{"formula": "ErNi₄Ir", "sg": "P6/mmm, hexagonal", "xc": "r²SCAN", "modulus of rigidity [GPa]": 85, "tensile modulus [GPa]": 220}
{"formula": "PrNiRhAs₂", "sg": "P4/nmm, tetragonal", "xc": "r²SCAN", "modulus of rigidity [GPa]": 62, "tensile modulus [GPa]": 162}
{"formula": "CdIn₃₁P₃₁Te", "sg": "R3m, rhombohedral", "xc": "r²SCAN+rVV10", "modulus of rigidity [GPa]": 33, "tensile modulus [GPa]": 85}
{"formula": "CuBeAl₂GeAs₃S₂", "sg": "C222, orthorhombic", "xc": "r²SCAN", "modulus of rigidity [GPa]": 46, "tensile modulus [GPa]": 115}
{"formula": "MnIr4", "sg": "P21/c", "xc": "r²SCAN", "modulus of rigidity [GPa]": 184, "tensile modulus [GPa]": 459}
{"formula": "TiZnGa₂", "sg": "P4/mmm, tetragonal", "xc": "r²SCAN", "modulus of rigidity [GPa]": 76, "tensile modulus [GPa]": 187}
{"formula": "Sc2Se3", "sg": "Fddd", "xc": "r²SCAN+rVV10", "modulus of rigidity [GPa]": 37, "tensile modulus [GPa]": 91}
{"formula": "BaSi₂S₅", "sg": "Fd-3m, cubic", "xc": "r²SCAN", "modulus of rigidity [GPa]": 15, "tensile modulus [GPa]": 39}
{"formula": "Mg3N6Te2", "sg": "C2/m", "xc": "r²SCAN+rVV10", "modulus of rigidity [GPa]": 107, "tensile modulus [GPa]": 256}
{"formula": "Sc₅Ti₄N₇", "sg": "R-3m, rhombohedral", "xc": "r²SCAN", "modulus of rigidity [GPa]": 122, "tensile modulus [GPa]": 303}
{"formula": "CsMo30Sb12P24", "sg": "Pmm2", "xc": "r²SCAN+rVV10", "modulus of rigidity [GPa]": 23, "tensile modulus [GPa]": 60}
{"formula": "ThMgSbN", "sg": "P4/nmm, tetragonal", "xc": "r²SCAN", "modulus of rigidity [GPa]": 42, "tensile modulus [GPa]": 106}